First-principles data

F4 Rb1 Sc1 (Cmcm); DFT-HSE06; calculated E_gap: 8.69 eV
Ca5 Cd4 F1 H1 O9 (P-3m1); HSE06+D3; calculated E_gap: 3.66 eV